Simulation summary

| formula | symmetry | functional | result |
|---|---|---|---|
| AgHgRhCl6 | P-31c | r2SCAN meta-GGA | electric field gradient (EFG) Vzz at mercury nuclei 8.36 ×10²¹ V/m²; mercury electric field gradient (EFG) asymmetry parameter 0.00; absolute value of eQV_zz/h at the mercury nucleus 78.3 MHz; position of the highest-frequency peak in the mercury NQR spectrum 39.1 MHz |
| PtAu(SO4)2 | C2/m | r2SCAN meta-GGA | electric field gradient (EFG) Vzz at gold nuclei -23.9 ×10²¹ V/m²; gold electric field gradient (EFG) asymmetry parameter 0.19; absolute value of eQV_zz/h at the gold nucleus 317 MHz; position of the highest-frequency peak in the gold NQR spectrum 159 MHz |
| Y4IrSe3 | Cmmm | r2SCAN meta-GGA | electric field gradient (EFG) Vzz at iridium nuclei 11.2 ×10²¹ V/m²; iridium electric field gradient (EFG) asymmetry parameter 0.87; absolute value of eQV_zz/h at the iridium nucleus 221 MHz; position of the highest-frequency peak in the iridium NQR spectrum 123 MHz |
| Sr2PtGa3Al4 | P-4m2 | r2SCAN meta-GGA | electric field gradient (EFG) Vzz at platinum nuclei -12.9 ×10²¹ V/m²; platinum electric field gradient (EFG) asymmetry parameter 0.00 |
| Fr3AuI6 | Immm | r2SCAN+rVV10 | electric field gradient (EFG) Vzz at gold nuclei 14.4 ×10²¹ V/m²; gold electric field gradient (EFG) asymmetry parameter 0.01; absolute value of eQV_zz/h at the gold nucleus 191 MHz; position of the highest-frequency peak in the gold NQR spectrum 95.6 MHz |
| SrIrPdGe2 | P4/nmm | r2SCAN meta-GGA | electric field gradient (EFG) Vzz at iridium nuclei -3.47 ×10²¹ V/m²; iridium electric field gradient (EFG) asymmetry parameter 0.00 |
| Ag4AuSn | Amm2 | r2SCAN meta-GGA | electric field gradient (EFG) Vzz at gold nuclei 2.44 ×10²¹ V/m²; gold electric field gradient (EFG) asymmetry parameter 0.97; absolute value of eQV_zz/h at the gold nucleus 32.2 MHz; position of the highest-frequency peak in the gold NQR spectrum 18.5 MHz |
| Sr3Pt2Ge2 | Immm | r2SCAN meta-GGA | electric field gradient (EFG) Vzz at platinum nuclei -21.3 ×10²¹ V/m²; platinum electric field gradient (EFG) asymmetry parameter 0.61; germanium electric field gradient (EFG) asymmetry parameter 0.37 |
| La4RhAgAu2 | R-3m | r2SCAN meta-GGA | electric field gradient (EFG) Vzz at gold nuclei 4.41 ×10²¹ V/m²; gold electric field gradient (EFG) asymmetry parameter 0.00 |
| La4IrGa3 | Pmm2 | r2SCAN meta-GGA | electric field gradient (EFG) Vzz at iridium nuclei -25.9 ×10²¹ V/m²; iridium electric field gradient (EFG) asymmetry parameter 0.07; absolute value of eQV_zz/h at the iridium nucleus 511 MHz; position of the highest-frequency peak in the iridium NQR spectrum 256 MHz |
| Ba4PtAg | C2/c | r2SCAN+rVV10 | electric field gradient (EFG) Vzz at platinum nuclei 1.48 ×10²¹ V/m²; platinum electric field gradient (EFG) asymmetry parameter 0.68; electric field gradient (EFG) Vzz at silver nuclei 1.74 ×10²¹ V/m² |
| LaMgPtAu | R3m | r2SCAN meta-GGA | electric field gradient (EFG) Vzz at platinum nuclei 14.7 ×10²¹ V/m²; platinum electric field gradient (EFG) asymmetry parameter 0.00; electric field gradient (EFG) Vzz at gold nuclei 18.3 ×10²¹ V/m²; gold electric field gradient (EFG) asymmetry parameter 0.00 |